We ran r2SCAN+rVV10 on a silicon dopant on a titanium site in C15 TiCr2 (site fraction 1/8) and found that its density of states within about 0.4 eV of the Fermi level is 0.613 states/eV per atom. When Ca2Mg3Ga (R-3m, no. 166) is calculated with AM05, the density of states within about 0.4 eV of the Fermi level is 0.625 states/eV per atom. When a platinum dopant on a gold site in Hf3Co2Au3 (P-62m, no. 189) (site fraction 1/9) is calculated with PBEsol, the density of states within about 0.4 eV of the Fermi level is 0.640 states/eV per atom. We ran LDA on a neutral cobalt monovacancy in Rh2CoAl3 (P4/mmm, no. 123) (24-atom supercell) and found that its density of states within about 0.4 eV of the Fermi level is 0.337 states/eV per atom, its net spin moment of the cell is 0.000 μB and its largest spin moment on one atom is 0.000 μB. When a neutral Mg vacancy (8-fold site) in Mg6IrBi2 (P31m) (27-atom cell) is calculated with PBEsol, the density of states within about 0.4 eV of the Fermi level is 0.344 states/eV per atom. When a neutral calcium self-interstitial in Ca2Zn3Ga4Al (P-4m2, no. 115) (30-atom supercell) is calculated with r2SCAN+SOC, the density of states within about 0.4 eV of the Fermi level is 0.229 states/eV per atom. When a neutral aluminum-on-yttrium antisite defect in YScInAl (F-43m, no. 216) (32-atom supercell) is calculated with PBEsol, the density of states within about 0.4 eV of the Fermi level is 0.595 states/eV per atom. We ran r2SCAN+SOC on Rh3GeBi2 (Cmc21, no. 36) and found that its density of states within about 0.4 eV of the Fermi level is 0.504 states/eV per atom. We ran HSE12s on neutral nitrogen in an interstitial position in Cr8Rh (I4/mmm, no. 139) (27-atom supercell) and found that its density of states within about 0.4 eV of the Fermi level is 0.625 states/eV per atom. When Ti6Cu4In3Pb3 (Amm2, no. 38) is calculated with HISS, the density of states within about 0.4 eV of the Fermi level is 0.362 states/eV per atom. When a neutral zirconium monovacancy (next to 3 Se and 3 Te) in ZrPtSe2Te2 (P3m1, no. 156) (36-atom supercell) is calculated with rVV10, the density of states within about 0.4 eV of the Fermi level is 0.385 states/eV per atom. When Hf2Fe7 (C2/m, no. 12) is calculated with r2SCAN, the density of states within about 0.4 eV of the Fermi level is 0.584 states/eV per atom, the spin polarisation near the Fermi level is -23.34 % and the largest spin moment on one atom is 2.722 μB. When Sc substituting for Ca in CaCu3O4 (Cmmm) (1 in 4) is calculated with LDA, the density of states within about 0.4 eV of the Fermi level is 0.363 states/eV per atom, the net spin moment of the cell is 0.000 μB and the largest spin moment on one atom is 0.000 μB. We ran PBEsol on a neutral cobalt-on-aluminum antisite defect (site 3 of 3) in Co4PtAl5 (P4/mmm, no. 123) (40-atom supercell) and found that its density of states within about 0.4 eV of the Fermi level is 0.527 states/eV per atom, its spin polarisation near the Fermi level is -12.27 %, its net spin moment of the cell is 3.561 μB and its largest spin moment on one atom is 1.660 μB. When Ti24Al8C15P (P3m1, no. 156) is calculated with PBEsol, the density of states within about 0.4 eV of the Fermi level is 0.335 states/eV per atom. We ran r2SCAN on Y2Au2Si3 (P21/m) and found that its density of states within about 0.4 eV of the Fermi level is 0.268 states/eV per atom. When Pt substituting for Rh (next to 8 Al and 6 Ni) in RhNiAl2 (P4/mmm) (16.7% Pt) is calculated with r2SCAN+rVV10, the density of states within about 0.4 eV of the Fermi level is 0.501 states/eV per atom. We ran GFN1-xTB (tight binding) on a neutral silicon monovacancy (site 1 of 5) in SnSi5CGe5 (Pmm2, no. 25) (48-atom supercell) and found that its density of states within about 0.4 eV of the Fermi level is 0.249 states/eV per atom. We ran r2SCAN on FeCo2Al8 (Immm) (remark: not the ground state) and found that its density of states within about 0.4 eV of the Fermi level is 0.248 states/eV per atom, its spin polarisation near the Fermi level is 9.71 % and its largest spin moment on one atom is 1.461 μB. When a neutral nickel-on-iridium antisite defect in ScIr2NiB (P4/mmm, no. 123) (30-atom supercell) is calculated with HSE06, the density of states within about 0.4 eV of the Fermi level is 0.197 states/eV per atom. When LaIr2SnSb (Cmme) is calculated with HSE06, the density of states within about 0.4 eV of the Fermi level is 0.407 states/eV per atom. We ran GAM on N substituting for O in YbBi2O4I (P4/mmm) (1 in 16) and found that its density of states within about 0.4 eV of the Fermi level is 0.625 states/eV per atom. We ran LDA on a neutral S interstitial in NbW3S7Se (Cm) (24-atom cell) (remark: doubtful: the cells may differ in a second way, such as a distortion that only some of them made, so their differences needn't come from the stated change) and found that its density of states within about 0.4 eV of the Fermi level is 0.234 states/eV per atom. We ran BEEF-vdW on Pt substituting for Au in Sr2AuZn5 (P21/m) (1 in 4) and found that its density of states within about 0.4 eV of the Fermi level is 0.508 states/eV per atom.